DFT results

Task: estimate the HSE06 hybrid DFT result for the V_O–C_Si center in α-quartz O2Si [P3_221, no. 154] (charge +1, spin 1/2, about C1 symmetry, nucleus: O with 2 Si at 1.62 Å, 1.62 Å from the atom with the most spin, the higher in isotropic coupling's size of 2 such) (remark: this charge is never the stable one).
Answer: Fermi contact hyperfine coupling a_iso of ¹⁷O -94.2 MHz, oxygen-17 anisotropic hyperfine constant b, defined by A∥ = a + 2b -8.27 MHz, ¹⁷O nuclear quadrupole coupling e²Qq/h -5.43 MHz, asymmetry of the EFG tensor 0.16, atomic spin population (Voronoi partitioning) 0.060 electrons and local s-channel spin population (PAW-sphere projection) 0.010 electrons

Task: estimate the r²SCAN on HSE06 geometries result for B on Hf's site in monoclinic HfO2 [P21/c] (charge +1, spin 1, about C1 symmetry, nucleus: O with 3 Hf at 2.07 to 2.12 Å, 2.85 Å from the atom with the most spin) (remark: a lower, rearranged state exists; in a test radical the isotropic part was over 25% off the all-electron value).
Answer: Fermi contact hyperfine coupling a_iso of ¹⁷O -8.05 MHz and oxygen-17 anisotropic hyperfine constant b, defined by A∥ = a + 2b -5.51 MHz